Calculations on the band of the antisymmetric C-H stretch of CH3 bonded to N (the lower in wavenumber of 2 such; one mode per cell) at the reacting site after the step Hf(NEtMe)4 → Hf(NEtMe)3* + NEtMe* on bare buckled-dimer Si(100)-p(2×2) surface (cell area 1.2 nm²) with DFT (PBEsol) (remark: not checked against measurements; the product may have lower forms; rough, from few k-points) yield an infrared intensity (per cell, summed over both in-plane directions) of 88 km/mol.